With LAK on r2SCAN geometries, we obtain for an O atom (bonded to 2 In and 2 Ga; to 2 In and 1 Ga without the defect; 2.92 Å from the defect) at interstitial H (charge -1; as H on metal; nearest metals In at 1.8 Å, Ga at 2.7 Å, Zn at 2.9 Å, Ga at 2.9 Å and In at 2.9 Å) in InGaZnO4 (amorphous, quench rate = 3 K/ps) (remark: such values missed their lab check; a learned potential made the glass; usually not the lowest form at this charge; includes a lasting rearrangement of the glass) a quadrupole coupling C_Q of ¹⁷O of -3.56 MHz.